We ran r2SCAN on S substituting for O (site 3 of 3) in Gd2Ge2O7 (space group C2/m) (1 in 21) and found that its total spin moment ms of the cell is 42 μ_B and its largest local magnetic moment (spin contribution) is 6.925 μ_B. When tetragonal Y3Au2Ga (space group P4/mmm) is calculated with PBEsol, the V/N is 22 Å³/atom. When an orthorhombic GaAlN2(100) slab (space group Pca21) (film thickness 8.2 Å) is calculated with LDA (remark: doubtful: it includes the strain energy of another functional's geometry), the γ_surf is 2.1 J/m². We ran HSE06 on monoclinic InSnAu4Sb2Bi4 (space group Pm) and found that its formation energy is 0.0 eV atom⁻¹. When orthorhombic Mg2Zn3Ga4 (space group Fmmm) is calculated with PET-OMAD-S (machine-learned potential), the V/N is 17 Å³/atom. When tetragonal Sr3Ti2O6 (space group I4/mmm) is calculated with SevenNet-0 (machine-learned potential), the elastic constant C44 is 48.20 GPa and the Poisson's ratio from the Hill-averaged bulk and shear moduli is 0.288. We ran HSE06 on a neutral aluminum vacancy in orthorhombic Ca2GaAl (space group Cmcm) (vs. pure elements, 32 atoms/cell) (remark: doubtful: it includes the strain energy of another functional's geometry) and found that its formation energy is 1.2 eV. When tellurium-site sulfur in rhombohedral Sb2Se2Te (space group R-3m) (substitution level 1/7) is calculated with HSE06+D3(BJ) (remark: doubtful: it includes the strain energy of another functional's geometry), the substitution energy is -0.2 eV. When niobium-site tantalum in tetragonal Ti4Nb4Rh (space group I4/mmm) (substitution level 1/12) is calculated with PBEsol, the substitution energy is 0.1 eV. We ran r2SCAN on a hexagonal MnFeAs(10-10) slab (space group P-62m) (film thickness 16.1 Å) and found that its γ_surf is 1.3 J/m². We ran AM05 on gallium-site tin (site 2 of 2) in monoclinic Ga3Al2As5 (space group Cm) (substitution level 1/9) and found that its calculated widest band gap in the vicinity of the Fermi level is 0.760 eV and its calculated energy of the lowest unoccupied state relative to the highest occupied state is 0.000 eV. Experiment gives Al0.40Ga0.60As (alloy, F-43m) a band gap of 1.92 eV (film, 296 K, band-edge photoluminescence peak energy, composition by AES). We ran r2SCAN on copper-site platinum in cubic TiCu2Ga (space group Fm-3m) (substitution level 1/16) and found that its substitution energy is -1.4 eV.